ReK3H6 (space group Fm-3m, cubic) by DFT (PBEsol) => magnetization M 0.20 Bohr magnetons per atom
GaSc2YN (space group P4/mmm, tetragonal), neutral B_i, supercell size: 30 atoms, reference: pure elements by DFT (r2SCAN) => defect formation energy 0.13 eV
Ca2CuSb (space group I4/mmm) by DFT (r2SCAN) => elastic modulus C44 23.76 GPa, Poisson's ratio from the Hill-averaged bulk and shear moduli 0.240, longitudinal acoustic velocity (polycrystalline average) 4.337 km s⁻¹, transverse acoustic velocity vT in polycrystalline form 2.538 km s⁻¹, θD from the mean sound velocity 284.3 K
Zr4O4Te3S (space group I4mm, tetragonal) by HSE06+D3 => calculated band gap 1.42 eV
MoCs2OCl5 (space group I4mm, tetragonal), (100) face, d_slab = 10.7 Å by DFT (r2SCAN) => electron affinity χ 4.58 eV
Mo6V (space group R-3m, rhombohedral), (10-11) face, d_slab = 11.2 Å by HSE12s (remark: doubtful: it includes the strain energy of another functional's geometry) => surface energy σ 3.53 J m⁻²
Y2Au3Al4Sn (space group C222), Hg substituting for Al (site 1 of 3), 1 in 12 by hybrid DFT (HSE06) => electronic density of states near the Fermi level (within about 0.4 eV) 0.293 states/eV per atom
Co4Pd (space group R-3m) by DFT (r2SCAN) => volume per atom 11.8 Å3/atom
Al3PtTi2 (space group P63/mmc, hexagonal), (10-10) face, d_slab = 4.5 Å by hybrid DFT (HSE06) => magnetization M 0.50 Bohr magnetons per atom
Sn5Ge7 (space group Cm, monoclinic), In_Sn (site 2 of 5), site fraction 1/10 by DFT (r2SCAN) => cell parameter a 22.17 Å, b-axis lattice constant 4.246 Å, unit-cell edge length c 7.066 Å, average nearest-neighbor distance at the 4-coordinate dopant site 2.689 Å, relative change in volume per atom -0.163 %
Cd2MgS2Se (space group Imm2, orthorhombic), (100) face, d_slab = 8.3 Å by DFT-LDA => valence band maximum below the vacuum level 6.28 eV
ZnCdMgO3 (space group P2/m, monoclinic), neutral Mg_Zn (site 1 of 2), supercell size: 24 atoms, reference: pure elements by r2SCAN+D3(BJ) => defect formation energy -2.86 eV